DFT results

compound  system  functional  remark  mean nearest-neighbor distance of La [Å]  shortest nearest-neighbor distance of La [Å]  longest nearest-neighbor distance of La [Å]  displacement of La from the lattice site [Å]  mean nearest-neighbor distance of the replaced atom in the undoped host [Å]
heavily doped β-Ga₂O₃ (C2/m) in which La occupies 1.67% of the Ga positions (N_La = 6.3×10²⁰ cm⁻³)  neutral dopants in a periodic supercell, site with 6 O neighbours, lattice fixed at the undoped host's r2SCAN values, site symmetry m  r²SCAN  not checked against measurements  2.345  2.241  2.446  0.31  1.998